DFT results

r2SCAN molecular dynamics run on Si(111):H (1 H per top Si) + 5.2 HCl/nm², recoil ejection of SiCl3 from the surface, 6.102 eV of recoil energy imparted along the outward normal to the entire SiCl3 moiety, attached via 1 Si–Si bond with its Si lying 1.72 Å beneath the topmost atom, 1.15 nm² simulation cell, 0 K, single run finished: sum of the sphere-projected local magnetic moments on the SiCl3 at 18.39 fs = 0.00 μB, sum of the sphere-projected local magnetic moments on the SiCl3 at 35.99 fs = 0.00 μB, sum of the sphere-projected local magnetic moments on the SiCl3 at 55.79 fs = 0.00 μB, sum of the sphere-projected local magnetic moments on the SiCl3 at 77.79 fs = 0.00 μB, sum of the sphere-projected local magnetic moments on the SiCl3 at 104.19 fs = 0.00 μB, sum of the sphere-projected local magnetic moments on the SiCl3 at 137.19 fs = 0.00 μB